DFT results

* ordered MoP1.5As0.5 [#8], (010) surface, film thickness 7.9 Å: LDA E_vac − E_F 4.64 eV
* Fe5Mn2 [#2], (001) surface, film thickness 12.3 Å: HSE06 E_vac − E_F 3.78 eV